Calculated properties

formula, system, theory, remark, result
perovskite CaTiO3 with 2 substitutional Sc_Ti and 1 V_O in 8 formula units, "lowest-energy configuration found, zero stress, space group P1", r2SCAN+rVV10, not checked against measurements, share of O in the valence band edge 0.95; share of Ti in the conduction band edge 0.83; share of O in the conduction band edge 0.09; share of Sc in the conduction band edge 0.05
layered Ruddlesden-Popper perovskite Ca3Zr2O7, "(001) film at +2% biaxial strain, space group Cmc21", r2SCAN+rVV10, not checked against measurements, share of O in the valence band edge 0.95; share of Zr in the conduction band edge 0.83; share of Ca in the conduction band edge 0.11; share of O in the conduction band edge 0.06